Co(acac)2 adsorbed on Si-terminated CoSi2(111) precovered with 5.4 Cl per nm², 1.49 nm² cell, acac: acetylacetonate / optB88-vdW//rev-vdW-DF2 (remark: the same calculation in rev-vdW-DF2 missed its lab check on clean surfaces; it binds differently on the clean surface) / coverage-induced change in adsorption energy from the clean surface (positive if weaker) -0.88 eV
InP, In_P center, charge +2, spin 1, about C3v symmetry, nucleus: In with 4 In at 2.85 to 3.34 Å, part of the defect and with the most spin / DD-PBE0 on HSE06 geometries (remark: the ground state is unsure) / ∫(ρ↑ − ρ↓) dV over the atom's Voronoi cell 0.609 electrons
MFM capacitor at 0 V (ferroelectric: tetragonal P4mm PbZr0.5Ti0.5O3 (001), both electrodes: Au (001)), 16 cation planes thick, ending in (Zr,Ti)O2 below and PbO above, ordered alloy, fcc Au strained to fit the film, abrupt single-domain model, at the bottom electrode / TASK on r2SCAN+rVV10 geometries (remark: the same calculation in r2SCAN+rVV10 missed its lab check; sensitive to the k-mesh; includes any change in the interface's bonding) / electron barrier change ΔΦn upon polarization switching (away from the electrode minus toward it) 1.45 eV
hydroxylated (-111) face of monoclinic-phase HfO2 with singly coordinated OH at 2.3 nm⁻² and bridging OH at 2.3 nm⁻², band of the O-H stretch of hydrogen-bonded OH bonded to two Hf (3 modes per cell) at the reacting site before the step O-H* + TiCl4 → O-TiCl3* + HCl, slab model with a cell area of 1.3 nm² / PBEsol (remark: not checked against measurements; rough, from few k-points) / integrated IR absorption intensity per cell, summed over both in-plane polarisations 7500 km/mol
the aqueous cleavage of the Si-O bond of SiF3-OGa(OH)2(H2O) (a cluster model of a silicate of Ga) by F⁻, 3 further explicit waters, etchant at 1 mol/L, associative path / ωB97M-V/C-PCM//B3LYP-D4 (remark: this method missed its lab check; the metal has fewer neighbors than in many solids, so may react far more easily than its film; the metal may hold too few waters; forms with a further bridge, which can be much lower, were left out) / free energy of activation ΔG_act (25 °C, max. rise from reactants or any prior minimum) 36.9 kJ/mol / decadic logarithm of the Eyring–Polanyi rate per bond in s⁻¹ at 25 °C with etchant at 1 mol dm⁻³ 6.3
amorphous In-Ga-Zn oxide (In:Ga:Zn = 2:3:1), O atom (bonded to 3 In and 1 Ga; 3.30 Å from the defect) at an O vacancy with one H 4.2 Å away (charge -1; as H on metal; the missing O was bonded to 2 In and 2 Ga; the metals nearest to the vacant site are In at 1.6 Å, Zn at 1.8 Å, Ga at 1.9 Å, Ga at 3.1 Å and Ga at 3.6 Å) / r²SCAN (remark: such values missed their lab check; a learned potential made the glass; it may ionize in a larger cell; metals trap two of the electrons, and in HSE06 such forms are almost never as stable as charge +1) / ¹⁷O quadrupole coupling constant (C_Q) -1.80 MHz / quadrupolar asymmetry parameter ηQ 0.80
C in Fd-3m, Sn substituting for C at the 30° Shockley partial, Burgers vector 1/6⟨112⟩, line along ⟨110⟩, glide plane (111), core structure: glide set, with its core atoms paired along the line, one defect per 10.1 Å of line / HSE06 on r2SCAN geometries (remark: the same calculation in r2SCAN missed its lab check in Si) / defect–dislocation binding energy at EF = EV + 0.07 eV, positive for attraction 3.55 eV / defect–dislocation binding energy at EF = EV + 5.13 eV, positive for attraction 5.17 eV
gas-phase ion-pair formation e⁻ + BH(iPr)2 → BH(iPr)⁺ (rearranged) + iPr⁻ + e⁻ / CCSD(T)//ωB97X-D3(BJ) (remark: not checked against measurements) / minimum energy thermochemically required for the reaction at 0 K 11.07 eV
single O adatom on the Ir(110) surface / RPBE (remark: not checked against measurements) / energy of adsorption from the free atom (negative for stable adsorption) -5.065 eV
clean Ge(111)-2×2 with adatoms, reaction SiH2Br2(g) → SiH2Br* + Br* (dissociative adsorption; SiH2Br goes to the Ge rest atom and Br to the Ge adatom) at an adatom and the nearest rest atom (bare Ge and bare Ge), 1.66 nm² cell / transition-state theory on HSE06-D3(BJ)//r2SCAN+rVV10 (remark: r2SCAN+rVV10 missed its lab check on barriers) / log10 of the reaction rate per free site in s⁻¹ from the gas at 1 Torr and 300 °C 3.3 / log10 of the reaction rate per free site in s⁻¹ from the gas at 1 Torr and 400 °C 2.9 / log10 of the reaction rate per free site in s⁻¹ from the gas at 1 Torr and 500 °C 2.6 / log10 of the rate constant in s⁻¹ from the adsorbed state at 300 °C 9.3 / log10 of the rate constant in s⁻¹ from the adsorbed state at 400 °C 9.6 / log10 of the rate constant in s⁻¹ from the adsorbed state at 500 °C 9.9
hydrogen interstitial in a-InGaZnO4, 168-atom model no. 6 / HSE06 + transition-state theory with r2SCAN prefactors (remark: a learned potential made the glass; the activation energy is too high, to judge by measurements) / log10 of the defect diffusivity in cm²/s, charge +1, 100 °C -19.0 / log10 of the defect diffusivity in cm²/s, charge +1, 200 °C -15.3 / log10 of the defect diffusivity in cm²/s, charge +1, 300 °C -12.9 / log10 of the defect diffusivity in cm²/s, charge +1, 400 °C -11.2
clean Si(001)-(2×1) surface, band of the antisymmetric B-H stretch of BH2 bonded to C and Si (one mode per cell) at the reacting site after the step BH3(g) → BH2* + H* (at the two atoms of one dimer (bare Si and bare C)), slab model with a cell area of 2.4 nm² / r2SCAN+rVV10 (remark: the product may have lower forms) / d_avg of the bonds involved in the stretching mode 1.198 Å / Cartesian interatomic force constant along the bond 21.0 eV/Å²
4H-SiC (11-20), clean, C atom (bonded to 3 H and N; the lower in binding energy of 2 such) of intact adsorbed SiMe3(NMe2), surface coverage 0.93 nm⁻² / r2SCAN ΔSCF on r2SCAN+rVV10 geometries (remark: its lab check passed, but had no case like this; at best metastable, as a reacted form is lower) / EB(C 1s) (adsorbate-free surface E_vac = 0, calibrated to one experimental line) 290.86 eV / C 1s core-level shift with respect to the substrate line 3.05 eV / initial-state component of the C 1s binding energy shift with respect to the substrate line 1.64 eV / final-state relaxation term in BE(C 1s) − BE(substrate C 1s) 1.41 eV
Ge-substituted BAs (F-43m, B-site dopant fraction 3.12%, dopant concentration 1.1×10²¹ cm⁻³), neutral dopants in a periodic supercell, undoped r2SCAN lattice parameters, without SOC / LAK on r2SCAN geometries (remark: not checked against measurements) / Fermi level relative to the conduction band minimum of the undoped host at the same electron concentration with a jellium background 0.292 eV
InAl3P4 in P-43m, Ir on Al's site, an ordered alloy / DD-RSH-CAM (remark: spin-orbit coupling matters here, and is left out; less sure for a partly filled d or f shell) / (2+/1+) double donor level above the valence band 0.32 eV / (2+/1+) double donor level below the conduction band 2.23 eV / (1+/0) donor level above the valence band 0.90 eV / (1+/0) donor level below the conduction band 1.65 eV / (0/1-) acceptor level above the valence band 1.68 eV / (0/1-) acceptor level below the conduction band 0.87 eV
(101) surface of α-cristobalite SiO2 with 4.9 Q³ silanols/nm², band of the symmetric Si-N stretch of N bonded to two C and Si (mixed with the Si-C stretch of CH3 bonded to Si; symmetric N-C stretch of CH3 bonded to N; one mode per cell) at the reacting site after the step O-H* + SiMe2(NMe2)2 → O-SiMe(NMe2)2* + CH4, slab model with a cell area of 1.6 nm² / rev-vdW-DF2 (remark: the product may have lower forms) / d_avg of the bonds involved in the stretching mode 1.752 Å
hexagonal La2O3 in P-3m1, Ni on La's site, net spin 6 μB at charge +3 and 5 μB at charge +2 / HSE06 (remark: the same atoms are lower as another defect; the spin is unsure; from an extrapolated curve; such values missed their lab check) / Franck–Condon relaxation energy in charge state +3 after a vertical transition from charge state +2 0.94 eV / Huang–Rhys factor S for relaxation in charge state +3 from the geometry of charge state +2 33
cyclo[CH(SiCl2)CHCHCHCH](ad) → C5H5(ad) + SiCl2(ad) reaction on the Si termination of HfSi(210) (unit cell with b < c < a) / harmonic transition-state theory on optB88-vdW//rev-vdW-DF2 (remark: the same calculation in rev-vdW-DF2 missed its lab check on barriers) / log10(kf/s⁻¹) at 200 °C 8.3 / log10(kf/s⁻¹) at 300 °C 9.2 / log10(kf/s⁻¹) at 400 °C 9.8 / log₁₀(k_−1/s⁻¹), reverse step, per site with θ = 1 for each reacting adsorbate, T = 300 °C 6.3
an O vacancy with added S near the interface of amorphous HfO2 on amorphous SiO2, 0.3 Å into the amorphous HfO2 from interface 1 / HISS (remark: one site in one model; a lower structure may be missing; the passivant doesn't stay bonded at the defect; includes a wider rearrangement of the stack; an unsure charge correction; not checked against measurements) / energy released on binding a free S atom, with the Fermi level at the valence-band maximum of amorphous HfO2 9.98 eV
beta-Si3N4, Hf_Si–V_N center, charge -2, spin 1/2, on the N site with 3 Si at a mean 1.74 Å, about Cs symmetry, nucleus: Si with 4 N at 1.71 to 1.75 Å, 5.2 Å from the atom with the most spin, mean of 2 alike / r2SCAN on HSE06 geometries (remark: the isotropic part lacks core polarization) / isotropic HFCC of ²⁹Si -5.41 MHz / b(²⁹Si) (A∥ = a + 2b) -0.47 MHz
unmodified niobium (110), ordered monolayer of the phosphonic acid C18H39O3P (R-PO(OH)2 → RPO3H* + ½ H2, R = octadecyl), 3.72 molecules/nm², 2 per cell / optB88-vdW on rev-vdW-DF2 geometries (remark: not checked against measurements; noisy by about 0.05 eV) / substrate workfunction (WF) before SAM deposition 4.71 eV
a shorted capacitor of tetragonal (P4mm) KNbO3 (001) between Rh(001) electrodes, 16 cation planes thick, ending in NbO2 below and KO above, fcc Rh strained to fit the film, abrupt single-domain model, polarized toward the top interface, reached by spontaneous reversal from the opposite polarity / RPBE on r2SCAN+rVV10 geometries (remark: the same calculation in HSE06 missed its lab check; a band edge is near the Fermi level in r2SCAN+rVV10, so carriers may spill into the film) / φBn at the interface where P points from the electrode into the film 0.12 eV / n-type SBH (polarization into the interface) -0.01 eV / Schottky barrier for holes ΦBp (P away from the contact) 1.53 eV / EF − EV at the interface that the polarisation points towards 1.65 eV
dissociation step *(CH3)2NNH2 → *N(CH3)2 + *NH2 on F/Ru(0001) with 11.8 F atoms per nm² already on the surface, periodic surface cell of 1.02 square nanometres / rev-vdW-DF2 (remark: this method missed its lab check on clean surfaces' barriers; the barrier may be too high, as the path starts above the reactants' lowest state) / activation energy (Ea) relative to the adsorbed reactant state 1.69 eV / coverage-induced shift of the transition-state energy from its clean-surface value, both relative to the gas phase 0.96 eV
metal-insulator-metal stack (amorphous SiO2, TiN(001) electrodes, O excess of 1.7 atoms/nm²), O atom (bonded to 1 Si at 1.62 Å and 1 Ti at 1.88 Å with an angle of 95°; bonded to the added Ti; 4.0 Å into the amorphous SiO2 from the electrode's outer plane) at Ti on Si's site (2.1 Å into the amorphous SiO2 from the electrode's outer plane) in a stack / LAK ΔSCF on r2SCAN geometries (remark: atoms' shifts narrowly missed their lab check; one small model of the interface) / O 1s core-level shift relative to the same atom in the defect-free structure -2.20 eV